Calculated properties

r2SCAN+rVV10 run on SiF₄/amorphous SiO₂ adsorption system, dried surface with strained, exposed silicon and 1.4 free OH per nm², molecular adsorption, coverage 0.69 nm⁻² (remark: one small patch, and a learned potential made the glass; the surface is metastable, as it has a lower form; at best metastable, as a reacted form is lower in r2SCAN+rVV10) finished: deformation energy of the substrate = 0.01 eV, adsorbate deformation energy = 0.03 eV, interaction energy of the deformed adsorbate and surface = -0.59 eV, E_c^nl contribution to E_ads = -0.26 eV, ΔZPVE upon adsorption = 0.02 eV, highest-frequency harmonic mode of the adsorbate = 1024 cm-1
r2SCAN+rVV10 run on H₂O₂ adsorbed on F-terminated Si(100)-(2×1) with one F per dimer atom, molecular adsorption, coverage 0.85 nm⁻² (remark: at best metastable, as a reacted form is lower in r2SCAN+rVV10) finished: deformation energy of the substrate = 0.12 eV, adsorbate deformation energy = 0.01 eV, interaction energy of the deformed adsorbate and surface = -0.64 eV, E_c^nl contribution to E_ads = -0.19 eV, ΔZPVE upon adsorption = 0.05 eV, highest-frequency harmonic mode of the adsorbate = 3720 cm-1